DFT results

the reaction Hdmpd* → dmpd* + H* on Ru(10-15) (Hdmpd: 2,4-dimethyl-1,3-pentadiene, dmpd: 2,4-dimethylpentadienyl) was studied in harmonic transition-state theory on rev-vdW-DF2 (remark: this method missed its lab check on barriers), where its log10 of the forward rate constant in s⁻¹ (200 °C) equals 11.8, its log10 of the forward rate constant in s⁻¹ (300 °C) equals 11.9, its log10 of the forward rate constant in s⁻¹ (400 °C) equals 12.0, its log10 of the backward rate constant in s⁻¹ (300 °C, per site at unit coverages) equals 5.5 and its log10 of the reaction probability per collision from the gas (300 °C) equals 0.0.
Within harmonic transition-state theory on rev-vdW-DF2, the Langmuir–Hinshelwood step H₂* + Br* → HBr* + H* on the (110) surface of Mo precovered with 3.6 Br per nm² (1.12 nm² cell) (remark: this method missed its lab check on clean surfaces' barriers; no saddle was found on the path) is found to have a log10 of the forward rate constant in s⁻¹ (200 °C, per site at unit coverages) of -5.9, a log10 of the forward rate constant in s⁻¹ (300 °C, per site at unit coverages) of -2.5, a log10 of the forward rate constant in s⁻¹ (400 °C, per site at unit coverages) of 0.0 and a log10 of the backward rate constant in s⁻¹ (300 °C, per site at unit coverages) of 8.9.
InAs (space group F-43m) doped with 2.8×10²⁰ cm⁻³ Ge occupying 1.56% of the As sublattice (periodic array of neutral dopants, at the undoped r2SCAN+rVV10 lattice, no spin-orbit coupling) was studied in r2SCAN meta-GGA (remark: not checked against measurements), where its shift of the valence band edge on doping (aligned at the host's cores) equals 0.074 eV, its spectral weight kept by the valence band edge equals 91 %, its share of the valence band edge on Ge equals 5.2 %, its shift of the conduction band edge on doping (aligned at the host's cores) equals 0.039 eV, its spectral weight kept by the conduction band edge equals 99 % and its share of the conduction band edge on Ge equals 0.7 %.
the SiBr₂N(CH₃)₂ adsorbate on the Si termination of TiSi(210) (axis convention b < c < a) was studied in optB88-vdW//rev-vdW-DF2 (remark: the same calculation in rev-vdW-DF2 missed its lab check; some starts fell apart, so it may be short-lived), where its formation energy (against CH4(g), NH3(g), SiH4(g), HBr(g) and H2(g)) equals -2.21 eV.
the gas-phase dissociation TiH3Cl⁺ (rearranged) → TiH2Cl⁺ (rearranged) + H was studied in ωB97M-V//ωB97X-D3(BJ) (remark: not checked against measurements; unsure, as CCSD(T) disagrees), where its dissociation energy at 0 K equals 1.90 eV.
Within PBEsol ΔSCF on r²SCAN+rVV10 geometries, a C atom (in C8H21HfN2; bonded to 2 H, N and C; C-N 1.45 Å, C-C 1.53 Å) of the adsorbed product of the step O-Hf(NEt2)3* → O-HfH(NEt2)2* + EtN=CHMe (earlier: Hf(NEt2)4 binds at O-H and loses NEt2 as HNEt2) on α-cristobalite SiO₂ (101) with silanol number α_OH = 4.9 nm⁻² (single silanols) (coverage 0.61 per nm²) (remark: its lab check passed, but had no case like this; the product may have lower forms) is found to have a core-level C 1s binding energy (from the vacuum level of the adsorbate-free surface, calibrated to one measured line) of 291.21 eV.
Within r2SCAN meta-GGA, an O atom (bonded to 2 Ga and 2 Zn; 3.61 Å from the defect) at interstitial H (charge -1; as H on metal; nearest metals Ga at 1.7 Å, Zn at 1.7 Å, Ga at 2.5 Å, Zn at 2.7 Å and Ga at 3.0 Å) in amorphous mixed oxide of indium, gallium and zinc in the atomic proportions 1:2:1 (remark: not checked against measurements; a learned potential made the glass; usually not the lowest form at this charge; includes a lasting rearrangement of the glass; without the cell's charged background, about 0.2 eV higher per unit of positive charge; with the core hole its sign may differ) is found to have an initial-state O 1s binding-energy shift (relative to its element's mean in the defect-free film) of 0.05 eV and an initial-state O 1s binding-energy shift (relative to the same atom without the defect) of 0.19 eV.
Va_Ni–W_Ni in MnP-type NiSi (Pnma) (in the lowest form on its migration path) was studied in RPBE (remark: a rival form or path lies close; not checked against measurements), where its lowest principal value of the elastic dipole (positive if it expands the crystal) equals -0.5 eV, its middle principal value of the elastic dipole (positive if it expands the crystal) equals 3.7 eV and its highest principal value of the elastic dipole (positive if it expands the crystal) equals 6.6 eV.
Within PBEsol ΔSCF on r²SCAN+rVV10 geometries, an N atom (in C5H9N2, which has no bond to the surface; bonded to 3 C; one of 2 alike) of reacted 1,3-dimethylimidazol-2-ylidene (turned into C5H9N2 (with H from the slab, with no bond to the surface)) on OH/H-terminated Si(100)-(2×1) (one of each per dimer, all OH on the same side of the dimer row) (coverage 0.85 per nm²) (remark: not checked against measurements; other products may be lower; less sure, as electrons probably drifted into a level that the hole pulls down) is found to have a core-level N 1s binding-energy shift (relative to N bonded to 3 C in gaseous IMe) of 0.87 eV.
Within r2SCAN meta-GGA, the point defect Ti_Ta in cubic Ta (Im3̄m) (remark: not checked against measurements) is found to have a solution energy (against bulk Ti) of 0.22 eV.
Within scalar-relativistic r²SCAN, the I + Ta system (two neutral atoms in free space) (lowest electronic state found, spin-unrestricted) is found to have an expectation value of S² (0.4 Å apart) of 2.01, an expectation value of S² (0.45 Å apart) of 1.00, an expectation value of S² (0.5 Å apart) of 2.00, an expectation value of S² (0.6 Å apart) of 0.00, an expectation value of S² (0.7 Å apart) of 0.00 and an expectation value of S² (0.8 Å apart) of 0.00.
SnCl₄ on unpassivated, bare W(110) (coverage 0.88 per nm², reacted: split into Sn (on W) and 4 × Cl (on W), 4 Sn-Cl bonds opened) was studied in r²SCAN+rVV10, where its shortest bond from adsorbate Sn to surface W equals 2.73 Å and its shortest bond from adsorbate Cl to surface W equals 2.46 Å.